{"compound": "SiGe", "space_group": "P-6m2", "method": "LDA", "computed smallest direct gap [eV]": 0.423}